Formula & Symmetry & Case & Functional & Remark & Result \\
\hline
theta-alumina & - & V$_{Al}$-H$_{i}$ pair, charge 0, spin 1, on the Al site with 4 O at a mean 1.77 Å, about C1 symmetry, nucleus: Al with 6 O at 1.85 to 2.02 Å, 1.9 Å from the atom with the most spin, mean of 2 alike & HSE06 & - & ²⁷Al nuclear quadrupole coupling constant (NQCC) 3.49 MHz; η$_{EFG}$ 0.29; spin density integrated over the atom's Voronoi cell -0.005 electrons; spin-up minus spin-down s occupation in the atom's PAW sphere -0.003 electrons; site-projected net spin of p character (PAW sphere) -0.005 electrons; d-orbital spin population in the atom's PAW sphere -0.001 electrons \\
a-GaZnO (Ga:Zn = 1:1) & - & Zn atom (bonded to 4 O at 1.91 to 2.11 Å), melt-quench model no. 6, without defects & r²SCAN & such values missed their lab check; a learned potential made the glass & zinc-67 quadrupolar coupling C_Q -15.3 MHz; quadrupolar asymmetry 0.52 \\
alpha-quartz silica & - & Ir$_{i}$, charge +2, spin 1/2, about C1 symmetry, nucleus: O with 2 Si at 1.63 to 1.66 Å and 1 Ir at 2.47 Å, 2.47 Å from the atom with the most spin & HSE06 & - & ¹⁷O A-tensor eigenvalue of smallest magnitude -58.0 MHz; ¹⁷O A-tensor eigenvalue of intermediate magnitude -58.1 MHz; ¹⁷O HFC principal value A$_{ii}$ (greatest in magnitude) -89.9 MHz; core-polarization contribution to the ¹⁷O isotropic hyperfine coupling constant 7.52 MHz \\
hydroxylated monoclinic HfO2(-111), with 2.3 terminal OH and 2.3 bridging OH per nm² & - & reaction O-H* + RuCp2 → O-Ru(C5H5)* + CpH (first ligand exchange), 1.31 nm² cell & r2SCAN+rVV10 & this method missed its lab check on barriers; the path ends above the lowest product, and the step's own rise may be far lower; the reference surface relaxed to a lower form & ΔE‡_overall, largest rise from any state to a subsequent one, desorption step included 2.96 eV \\
TaN & P-62m & He trapped at a vacancy of N, He next to 3 Ta and 1 N & r²SCAN & rough, from a coarse k-mesh & V$_{rel}$ 2.4 Å3 \\
amorphous phase of In-Ga-Zn-O with 3:2:1 cation stoichiometry & - & O atom (bonded to 2 In and 1 Ga; 3.27 Å from the defect) at an O vacancy holding one H (charge +1; as H on metal; the missing O was bonded to 2 In and 2 Ga; nearest metals Ga at 1.8 Å, Ga at 2.1 Å, In at 2.5 Å, In at 2.6 Å and In at 3.6 Å) & LAK on r2SCAN geometries & such values missed their lab check; a learned potential made the glass & ¹⁷O quadrupolar coupling constant C_Q -3.62 MHz \\
a-InZnO (In:Zn = 1:1) & - & O atom (bonded to 3 In; 3.11 Å from the defect) at an O vacancy (charge +2; the missing O was bonded to 1 In and 2 Zn; nearest metals Zn at 2.1 Å, Zn at 2.1 Å, In at 2.5 Å, In at 3.4 Å and Zn at 3.5 Å) & r²SCAN & such values missed their lab check; a learned potential made the glass & ¹⁷O quadrupolar coupling constant C_Q 5.40 MHz; quadrupolar asymmetry 0.43 \\
β-phase Si$_3$N$_4$ (0001) surface functionalized with chlorine at 6.0 atoms/nm² and NH at 6.0 groups/nm² & - & etch step (*N)2(*NH)SiCl + HF(g) + HF(g) → (*N)2SiClF + *NH2 + HF(g) (HF breaking the Si-N back bond (to *NH), with a second HF as the proton's relay), 1.50 nm² slab model & HSE06-D3(BJ)//r2SCAN+rVV10 & r2SCAN+rVV10 missed its lab check on barriers; a higher saddle may lie on the way; the path runs on past a lower adduct & activation barrier relative to the adsorbed reactants 1.80 eV; energy of the transition state with respect to the infinitely separated reactants 1.31 eV; reverse barrier from an intermediate 0.95 eV; ΔE$_{overall}$ (maximum of later-state minus earlier-state energy, incl. desorption) 1.92 eV \\
bare Ru(0001) & - & band of the skeletal bend at CH bonded to two C and Ru (mixed with the skeletal bend at CH bonded to two C and two Ru; antisymmetric Ru-C stretch of CH bonded to two C and Ru; the 4th highest in wavenumber of 4 such; one mode per cell) at the reacting site after the step RuCp2 → C10H9Ru* + H* (RuCp2 dissociates at a C-H bond of a ring), 1.0 nm² cell & rev-vdW-DF2 & such values missed their lab check in r2SCAN+rVV10; the product may have lower forms & wave number (harmonic) 546 cm⁻¹ \\
TaC & Fm-3m & S trapped at a vacancy of Ta, S next to 5 Ta and 6 C, host C displaced off the lattice sites, including the vacancy's formation, S taken from H2S with release of H2, removed Ta referred to the pure element & r²SCAN & not checked against measurements & solution energy E$_{sol}$ excluding zero-point energy 6.43 eV; dissolution energy including zero-point vibrational energy 6.36 eV \\
MoCl4 adsorbed on Si-terminated tetragonal MoSi2(112) precovered with 19.4 Mo per nm² & - & 1.24 nm² cell & rev-vdW-DF2 & an adsorbed state may be short-lived; it may split as it lands & net atoms-in-molecules (AIM) charge of the adsorbate -1.32 e; Δφ on adsorption 0.38 eV; highest unscaled harmonic adsorbate frequency ω$_{max}$ 278 cm⁻¹ \\
a-InGaO (In:Ga = 2:1) & - & Ga atom (bonded to 5 O; 3.65 Å from the defect) at interstitial H (charge +1; as a hydroxyl; nearest metals In at 2.6 Å, In at 2.8 Å, In at 2.8 Å, Ga at 3.3 Å and In at 3.6 Å) & r²SCAN & such values missed their lab check; a learned potential made the glass & C_Q(⁷¹Ga) -16.8 MHz; quadrupolar asymmetry 0.79 \\
low-density amorphous structure of InGaZnO$_4$ at 5.53 grams per cubic centimetre & - & metal with the most spin at an O vacancy holding one H (charge 0; with one electron trapped on metals) & LAK on r2SCAN geometries & not checked against measurements; a learned potential made the glass; the isotropic part lacks core polarization; such forms are almost never the stable ones; most sites may ionize in a larger cell; some sites aren't minima in HSE06 & mean ¹¹⁵In Fermi-contact coupling over 21 sites that are In 4929 MHz; Fermi-contact term of the ¹¹⁵In hyperfine interaction (lowest value among 21 sites where that atom is In) 2350 MHz; maximum isotropic ¹¹⁵In hyperfine coupling constant among 21 sites where that atom is In 9100 MHz; ¹¹⁵In isotropic hyperfine constant a$_{iso}$, 1σ over 21 sites where that metal is In 1739 MHz; mean isotropic hyperfine coupling constant of ¹¹⁵In over the 8 sites bonded to 4 O 4580 MHz \\
one Sc atom on free-standing monolayer h-BN with a Stone-Wales defect & - & - & rev-vdW-DF2 on r2SCAN+rVV10 geometries & not checked against measurements; a trap on the path costs more to leave; from below, a trap on the path costs more to leave; the highest hop lies on one face, not in the crossing & E$_b$(top→bottom) through the sheet, referenced to the landing site 3.04 eV; E$_b$(bottom→top) through the sheet, referenced to the landing site 0.39 eV \\
a-InGaO (In:Ga = 1:2) & - & O atom (bonded to 4 In; 3.25 Å from the defect) at interstitial H (charge +1; as a hydroxyl; nearest metals Ga at 2.3 Å, In at 2.4 Å, In at 2.6 Å, Ga at 2.7 Å and In at 2.9 Å) & r²SCAN & such values missed their lab check; a learned potential made the glass & ¹⁷O quadrupolar coupling constant C_Q -3.00 MHz; quadrupolar asymmetry 0.56 \\
tmm adsorbed on Al/Ru-terminated RuAl(110) & - & tmm: trimethylenemethane & RPBE//rev-vdW-DF2 & the same calculation in rev-vdW-DF2 missed its lab check & reaction energy of formation from gaseous CH$_4$ and gaseous H$_2$ 4.23 eV \\
a-InZnO (In:Zn = 1:3) & - & In atom (bonded to 5 O; 3.49 Å from the defect) at an O vacancy with one H 3.5 Å away (charge -1; as H on metal; the missing O was bonded to 1 In and 3 Zn; the metals nearest to the vacant site are Zn at 1.5 Å, Zn at 2.0 Å, Zn at 2.1 Å, In at 2.1 Å and In at 3.5 Å) & HSE06 on r2SCAN geometries & such values missed their lab check, which had only other elements; a learned potential made the glass; it may ionize in a larger cell; metals trap two of the electrons, and in HSE06 such forms are almost never as stable as charge +1 & C_Q(¹¹⁵In) -171 MHz \\
clean GaN(10-10) & - & O atom (bonded to H and C, and to Ga of the surface; donating an H bond to N) of intact adsorbed iPrOH, surface coverage 1.01 nm⁻² & PBEsol ΔSCF on r2SCAN+rVV10 geometries & not checked against measurements; at best metastable, as a reacted form is lower & O 1s XPS binding-energy shift w.r.t. O bonded to H and C in gas-phase (CH3)2CHOH -1.00 eV \\
dangling bond on an As atom back-bonded to one As, one Ga and one In, near the interface between Al$_2$O$_3$ and In$_{0.5}$Ga$_{0.5}$As(001) terminated by As & - & 1.4 Å into the In0.5Ga0.5As from interface 2, the lower As-terminated (001) face of In0.5Ga0.5As against Al2O3, total charge 0, reaction: As-H → H in one of that atom's back bonds & HSE06 & one path at one site in one model; the bonds that change differ from those named; not checked against measurements & E$_a$,rev 1.49 eV \\
single layer of SnS-type SiSe & - & high-symmetry nonpolar form, at the FE lattice parameters & PBEsol & not checked against measurements; the gap closes away from the polar form, so it's sensitive to the k-mesh; the gap closes, so it's sensitive to the k-mesh & energy relative to the polar phase 63.17 meV per 4-atom cell \\
wurtzite aluminum nitride & - & Ti$_{Al}$-H$_{i}$ pair, Q = +1, S = 1/2, point group ~Cs & HSE06 & this charge is never the stable one & integrated spin density summed over all Al sites 0.04 electrons; integrated spin density summed over all H sites 0.01 electrons; integrated spin density summed over all N sites 0.07 electrons; integrated spin density summed over all Ti sites 0.88 electrons \\
Si on Ga's site with added H near the interface of Al2O3 on GaN(0001) & - & interface 1 (Al$_2$O$_3$ on Ga-polar GaN(0001)), 3.5 Å into the GaN & r²SCAN & one site in one model; one charge is only metastable; the passivant doesn't stay bonded at the defect; its depth differs with its charge; the same calculation in HSE06 missed its lab check & (+2/+1) charge transition level above the VBM of GaN 3.15 eV \\
aqueous cleavage of the Si-O bond of Si(OH)3-OB(OH)3⁻ (a cluster model of borosilicate glass) by HF with H3PO4 & - & with 3 extra water molecules treated explicitly, 1 mol L⁻¹ preassembled etchant, via an associative pathway & PBE0-D3(BJ)/SMD//B3LYP-D4 & this method missed its lab check & ΔG$_{RC}$ relative to isolated reactants (T = 25 °C) -36.9 kJ mol⁻¹; ΔG of TS1 for Si-F bond formation at 25 °C with respect to the separate reactants 25.1 kJ mol⁻¹; G(first intermediate, adduct) − G(separated reactants) at 25 °C 8.7 kJ mol⁻¹; ΔG of the second intermediate vs. separated reactants (adduct, 25 °C) -9.0 kJ mol⁻¹; TS3 free energy vs. free reactants (Si-O bond rupture, 25 °C) -1.3 kJ mol⁻¹; ΔG of the product complex vs. separated reactants (25 °C) -33.0 kJ mol⁻¹ \\
(110) facet of NiF$_2$ & - & reaction Ni* + F* + Si(CH3)3(OCH3)(g) → Ni(OCH3)* + SiF(CH3)3(g) at a top Ni atom (originally bonded to 5 F), A = 1.20 nm² per surface cell & rev-vdW-DF2//r2SCAN+rVV10 & not checked against measurements & ligand uptake energy (negative = exothermic) -0.73 eV \\
w-indium nitride & - & vacancy on the N sublattice, charge state +1 & PBEsol (partly with r2SCAN force constants) + T-matrix & not checked against measurements; the defect's scattering is probably a little low; a charged defect's resonance can depend on the cell's size; the host's gap nearly or wholly closes in this functional; a lower structure may have been missed; this charge state may not be the stable one & ν$_{res}$, lowest resonant scattering frequency of phonons, sharp or broad, from phase shifts 1.5 THz \\
gas-phase abstraction Sc(Me-amd)3 + H → Sc(CH3NC(CH2)NCH3)(Me-amd)2 + H2 & - & Me-amd: N,N'-dimethylacetamidinate & ωB97X-D3(BJ) & - & internuclear separation of the reacting C–H bond in the first reactant 1.10 Å; MBO of the reacting C–H bond in reactant 1 0.94; Hirshfeld partial charge on the Sc atom of the first reactant 0.50 e; Hirshfeld (stockholder) charge on the carbon atom at the site of reaction in the first reactant -0.10 e \\
alpha-tin monoxide & - & F$_{O}$-H$_{i}$ pair, charge +2, C1 symmetry, local vibrational mode: the highest of 3, mainly a stretch of O-H & r²SCAN & - & fractional contribution of the defect's hydrogen atom to the kinetic energy of the mode 0.94; fractional contribution to the kinetic energy of the mode from one oxygen atom located 0.98 Å from the defect hydrogen 0.06; angle between the c axis and the displacement of the defect H atom 43 deg \\
amorphous phase of In-Ga-Zn-O with 1:4:1 cation stoichiometry & - & O atom (bonded to 1 In, 1 Ga and 1 Zn; 3.52 Å from the defect) at interstitial H (charge +1; as a hydroxyl; nearest metals Ga at 2.4 Å, In at 2.7 Å, Ga at 3.0 Å, Zn at 3.1 Å and Ga at 3.4 Å) & HSE06 on r2SCAN geometries & such values missed their lab check; a learned potential made the glass & ¹⁷O quadrupolar coupling constant C_Q 5.44 MHz \\
reaction Ni(iPr-amd)2(g) + 2 SiH3N(CH3)2(g) → NiSi2(s) + 7 C2H4(g) + 6 HCN(g) + 9 H2(g) & - & iPr-amd: N,N'-diisopropylacetamidinate & RPBE//rev-vdW-DF2 & this method missed its lab check, putting depositions too far uphill & ΔE$_{rxn}$ (electronic) 12.43 eV; Gibbs free energy of reaction at 200 °C and 1 bar partial pressure of each gas -3.15 eV; Gibbs free energy of reaction at 300 °C and 1 bar partial pressure of each gas -5.88 eV; Gibbs free energy of reaction at 400 °C and 1 bar partial pressure of each gas -8.61 eV \\
trigonal Al$_3$Ni$_2$ & P-3m1, trigonal & vacancy-mediated iron diffusion, Al-site substitutional–vacancy pair, vacancy also on the Al site & PBEsol on r2SCAN geometries & the same calculation in r2SCAN missed its lab check & Q at fixed vacancy concentration 0.86 eV \\
V at the Σ5 (310)/[001] symmetric tilt GB in body-centred cubic Mo & - & most stable site, solute coverage of 1 atom per 0.78 nm² & r²SCAN & - & d$_{min}$(V-Mo) at the V solute 2.61 Å; q$_{Bader}$ of the V solute 0.73 e; local magnetic moment of the V solute from Hirshfeld analysis 0.00 μ_B; Voronoi volume of the V solute 15.3 Å3 \\
rhodium deposition on Rh(211) via successive Rh(EtCp)(chd) and N$_2$H$_4$ thermal ALD half-cycles & - & doses: 10 Pa for 2 s then 100 Pa for 10 s, with 5 s purges, chd: 1,3-cyclohexadiene & a mean-field microkinetic model on optB88-vdW//rev-vdW-DF2 (worse than guessing on published processes) & this model missed its lab check; every site acts as a step edge in the model; the precursor already loosens a ligand as it lands; the model has no sink for the precursor's carbon, so any that stays limits growth; no sign that the precursor is stable & maximum ALD window temperature in a 50–400 °C scan 400 °C \\